O vacancy near the amorphous SiO2/β-Ga2O3(-201) interface, site in the amorphous SiO2 film, 3.0 Å off interface 1, CN = 2 (Si) by HISS (remark: one site in one model; not converged with the cell's size; the same calculation in HSE06 missed its lab check) => transition level above valence band of β-Ga2O3 (+2/0) 3.57 eV
O vacancy near the amorphous Al2O3/β-Ga2O3(-201) interface, at a depth of 1.0 Å in amorphous Al2O3 from interface 2 by TASK (remark: one site in one model; a metastable level in HSE06; the same calculation in HSE06 missed its lab check) => transition level above valence band of β-Ga2O3 (+1/0) 3.53 eV